Simulation summary

We ran PET-OMat-S (machine-learned potential) on neutral Vac_Ti in cubic TiVMoCo (F-43m, no. 216) (32-atom supercell, referenced to the pure elements) and found that its formation energy is 3.24 eV.
We ran mBEEF on neutral V_Ir (next to 11 Ir and 1 Mn) in tetragonal MnIr8 (I4/mmm, no. 139) (Mn-rich environment, 27 atoms per supercell) (remark: doubtful: it includes the strain energy of another functional's geometry) and found that its formation energy is 2.30 eV.
When Pb_Bi in monoclinic Bi2Se3O10 (C2/c, no. 15) (sublattice concentration 1/4) is calculated with r2SCAN, the net spin moment of the cell is 1 μB and the largest spin moment on one atom is 0.269 μB.
We ran EAM (force field) on orthorhombic Fe6Co3Ni3Pt2 (Amm2, no. 38) and found that its shear modulus (Hill average) is 66.12 GPa, its Young's modulus (Hill average) is 177.6 GPa, its highest zone-centre vibration of the computed cell is 325.8 cm⁻¹, its energy of mixing from Fe3Co3Pt and Fe3Ni3Pt in the I4mm structure is -0.109 meV/atom, its Poisson's ratio (Hill average) is 0.343 and its longitudinal speed of sound in a polycrystal is 4.985 km/s.
We ran PET-OMat-S (machine-learned potential) on Ta_Ti (site 2 of 2) in rhombohedral La4Ti3O12 (R-3, no. 148) (sublattice concentration 1/6) and found that its substitution energy is 0.48 eV.
When a neutral Li-on-P antisite (5-fold site) in LiAuP2 (Cc) (32-atom cell, from the pure elements) is calculated with PBEsol, the formation energy is 1.31 eV.
We ran LDA on a (110) slab of tetragonal Mg3Zn2Sn (P4/mmm, no. 123) (4.7 Å thick film) (remark: doubtful: it includes the strain energy of another functional's geometry) and found that its surface energy is 0.67 J/m2.
We ran r2SCAN+D3(BJ) on a (101) slab of tetragonal Ir4CuAl5 (P4/mmm, no. 123) (8.8 Å thick film) and found that its density of states within about 0.2 eV of the Fermi level is 0.433 states/eV per atom.